Calculated properties

Sc6SnAs2Se3 (C2/m)
functional: DFT (r2SCAN)
electrons per atom (filled shells, As 4s): 1.6
band centre from the Fermi level (filled shells, As 4s): -11.58 eV
electrons per atom (filled shells, As 4p): 4.1
band centre from the Fermi level (filled shells, As 4p): -3.43 eV
electrons per atom (filled shells, Se 4p): 4.8
band centre from the Fermi level (filled shells, Se 4p): -4.82 eV

MoRh2Ir (Ama2)
functional: DFT (r2SCAN)
mean Bader charge (Mo): 1.10 e
mean Bader charge (Rh): -0.28 e
mean Bader charge (Ir): -0.53 e

monoclinic CsCu₂TcCl₈ (cesium copper technetium chloride) (No. 12)
functional: r²SCAN+rVV10
site moments (Cu): 0.39 μB
site moments (Tc): 1.94 μB

rhombohedral YNb₆Cl₁₈ (yttrium niobium chloride) (No. 148)
functional: r²SCAN+rVV10 shifted to the HSE06 gap
refractive index at 589 nm (across c): 2.59
refractive index at 589 nm (along c): 2.60

PrNdCl3 (C2/m)
functional: r²SCAN+rVV10 shifted to the HSE06 gap
refractive index at 589 nm (along b): 2.05
refractive index at 589 nm (at 31° from c): 2.08
refractive index at 589 nm (at 58° from a): 2.81

trigonal Nb-Ni-Pt compound NbNi₈Pt₃ (No. 156)
functional: DFT (r2SCAN)
nearest neighbours (Ni–Ni): 2.31 Å
nearest neighbours (Ni–Pt): 2.68 Å
nearest neighbours (Nb–Ni): 2.73 Å

orthorhombic La₂ZnGe₃ (lanthanum zinc germanide) (No. 25)
functional: DFT (r2SCAN)
mean Bader basin volume (La): 23.8 Å³
mean Bader basin volume (Zn): 19.5 Å³
mean Bader basin volume (Ge): 24.2 Å³

Ti3TaS8 (R-3m)
functional: r²SCAN+rVV10
width of hyperbolic range: 0.14 eV
mean interband ε2 from 800 to 2500 nm: 5.5

tetragonal Cs₂ReO₂Cl₄ (No. 139)
functional: r²SCAN+rVV10
nearest neighbours (Re–O): 1.77 Å
nearest neighbours (Re–Cl): 2.39 Å
nearest neighbours (Cs–O): 3.53 Å

triclinic CuVO₃F (No. 2)
functional: r²SCAN+U
mean Bader charge (Cu): 1.35 e
mean Bader charge (V): 2.38 e
mean Bader charge (O): -1.00 e
mean Bader charge (F): -0.74 e

monoclinic Sr-Ca-Ga compound Sr₃Ca₇Ga₄ (No. 12)
functional: DFT (r2SCAN)
resistivity times mean free path along worst axis: 85.8 ×10⁻¹⁶ Ω m²
spin polarisation of current: 87 %

hexagonal La-Rh-Pd-In compound La₃RhPd₂In₃ (No. 189)
functional: DFT (r2SCAN)
plasma frequency: 3.41 eV
rms Fermi velocity: 4.01 ×10⁵ m/s
resistivity times mean free path: 18.0 ×10⁻¹⁶ Ω m²
lowest plasma frequency: 3.17 eV
highest plasma frequency: 3.84 eV
resistivity times mean free path along best axis: 14.3 ×10⁻¹⁶ Ω m²

orthorhombic Ba₃P (barium phosphide) (No. 63)
functional: r²SCAN+rVV10
nearest neighbours (Ba–P): 3.29 Å

orthorhombic Sc₃TiP₄ (scandium titanium phosphide) (No. 65)
functional: DFT (r2SCAN)
states at the Fermi level per eV per atom of its element (Sc 3d): 0.24
states at the Fermi level per eV per atom of its element (Ti 3d): 0.94
states at the Fermi level per eV per atom of its element (P 3p): 0.087

orthorhombic Pd-Pt-Cu-Al compound PdPtCuAl (No. 47)
functional: DFT (r2SCAN)
colour CIELAB (L*): 82
colour CIELAB (a*): -1
colour CIELAB (b*): 4
colour CIELAB (C*): 4

half-Heusler ZrPdPb (F-43m)
functional: DFT (r2SCAN)
volume: 22.2 Å³ per atom

La2TaRh3As4 (P-4m2)
functional: DFT (r2SCAN)
elastic constant (C11): 194 GPa
elastic constant (C12): 98.4 GPa
elastic constant (C13): 110 GPa
elastic constant (C33): 192 GPa
elastic constant (C44): 38.0 GPa
elastic constant (C66): 31.3 GPa

triclinic ZnVO₃ (zinc vanadium oxide) (No. 2)
functional: r²SCAN+U
site moments (V): 0.74 μB

monoclinic Ca-Pt-Zn compound Ca₂PtZn (No. 11)
functional: DFT (r2SCAN)
plasma frequency: 4.27 eV
rms Fermi velocity: 5.68 ×10⁵ m/s
resistivity times mean free path: 16.7 ×10⁻¹⁶ Ω m²
lowest plasma frequency: 3.17 eV
highest plasma frequency: 5.39 eV
resistivity times mean free path along best axis: 11.0 ×10⁻¹⁶ Ω m²

tetragonal MnPt₅Ge (manganese platinum germanide) (No. 123)
functional: DFT (r2SCAN)
reflectance (450 nm): 61 %
reflectance (550 nm): 60 %
reflectance (633 nm): 62 %
reflectance (650 nm): 61 %

hexagonal Sc₃RuGa₃Ge₂ (scandium ruthenium gallium germanide) (No. 189)
functional: DFT (r2SCAN)
plasma frequency: 2.21 eV
rms Fermi velocity: 3.63 ×10⁵ m/s
resistivity times mean free path: 37.3 ×10⁻¹⁶ Ω m²
lowest plasma frequency: 1.94 eV
highest plasma frequency: 2.67 eV
resistivity times mean free path along best axis: 25.4 ×10⁻¹⁶ Ω m²

tetragonal Zr-Ir-Pd compound Zr₄IrPd (No. 124)
functional: DFT (r2SCAN)
mean Bader basin volume (Zr): 18.3 Å³
mean Bader basin volume (Ir): 25.0 Å³
mean Bader basin volume (Pd): 23.3 Å³

Na2RuTeO6 (R3)
functional: r²SCAN with spin–orbit coupling
magnetic anisotropy constant: -5.16 MJ/m³
magnetic anisotropy energy: -4.1 meV per magnetic atom
spin magnetisation: 0.18 T

orthorhombic TaFeSi (tantalum iron silicide) (No. 62)
functional: DFT (r2SCAN)
field gradient Vzz (Ta): -5.76 ×10²¹ V/m²
field gradient's asymmetry (Ta): 0.16
quadrupole coupling size (Ta): 441 MHz
highest NQR line (Ta): 94.3 MHz
field gradient Vzz (Fe): -0.70 ×10²¹ V/m²
field gradient's asymmetry (Fe): 0.48

orthorhombic WO(PO₄) (No. 33)
functional: r²SCAN+U shifted to the HSE06 gap
theoretical onset above band gap: 1.08 eV
onset of direct absorption at 10 per μm: 2.01 eV
direct absorption at 589 nm: 32 per μm
efficiency of an ideal solar cell 0.5 μm thick by direct absorption: 10.9 %

orthorhombic V-Ni-Pt compound V₂NiPt₆ (No. 69)
functional: DFT (r2SCAN)
mean Bader basin volume (V): 8.8 Å³
mean Bader basin volume (Ni): 10.3 Å³
mean Bader basin volume (Pt): 16.8 Å³

orthorhombic Ba-Bi compound Ba₃Bi₄ (No. 63)
functional: r²SCAN+rVV10
absorption of a small sphere in water (400 to 700 nm): 17 μm²/μm³
absorption of a small sphere in water (700 to 1350 nm): 4.9 μm²/μm³

δ-CaTeO₃
functional: r²SCAN+rVV10
hole density of states mass: 2.7 m_e
effective density of valence states at 300 K: 1.1e+20 per cm³
distance to the next valence band: 0.05 eV

tetragonal TiOF₂ (No. 123)
functional: DFT (r2SCAN)
electrons per atom (filled shells, Ti 3d): 1.8
band centre from the valence band top (filled shells, Ti 3d): -3.37 eV
electrons per atom (filled shells, O 2p): 4.8
band centre from the valence band top (filled shells, O 2p): -1.14 eV
electrons per atom (filled shells, F 2p): 5.5
band centre from the valence band top (filled shells, F 2p): -3.97 eV

hexagonal ZrSe₂ (zirconium selenide) (No. 187)
functional: r²SCAN+rVV10
mean electron effective mass: 2.30 electron masses

hexagonal Rb₂NpSi₃O₉ (No. 176)
functional: r²SCAN+U
theoretical band gap: 2.91 eV

SrZn2AlGe (Imm2)
functional: DFT (r2SCAN)
elastic constant (C44): 56.0 GPa
elastic constant (C55): 61.5 GPa
elastic constant (C66): 43.3 GPa